Computed values

Within rev-vdW-DF2, GeBiSb3Te7 (P3m1) is found to have a bulk modulus of 36 GPa.
Within CHGNet 0.3.0 (machine-learned potential), Ti2NiCoO6 (R3) (remark: not the ground state) is found to have a bulk modulus of 129 GPa.
ScGa2AlO6 (R3) was studied in MACE-MPA-0 (machine-learned potential), where its bulk modulus equals 188 GPa.
SrHfZn2 (P4/mmm) was studied in MACE-MPA-0 (machine-learned potential), where its bulk modulus equals 50 GPa.